Task: estimate the a dielectric-dependent hybrid with spin–orbit coupling result for the interface of sodium antimonate with BiGaO3 on SrTiO3(001).
Answer: ΔEv (NaSbO3 relative to BiGaO3) -1.70 eV, calculated band gap of NaSbO3 3.31 eV and calculated band gap of BiGaO3 3.19 eV

Q: What does a dielectric-dependent hybrid with spin–orbit coupling give for the interface of β-Al0.25In0.25Ga1.5O3 with β-Al1.5Ga0.5O3 on β-Al0.5Ga1.5O3(001) (remark: this method failed a lab check: barrier for holes)?
A: The ΔEv (β-Al0.25In0.25Ga1.5O3 relative to β-Al1.5Ga0.5O3) is 0.351 eV.

Task: estimate the a dielectric-dependent hybrid with spin–orbit coupling result for the interface of silver niobate with sodium antimonate on Ba0.5Sr0.5TiO3(001).
Answer: ΔEv (AgNbO3 relative to NaSbO3) 1.38 eV, calculated band gap of AgNbO3 2.29 eV and calculated band gap of NaSbO3 2.95 eV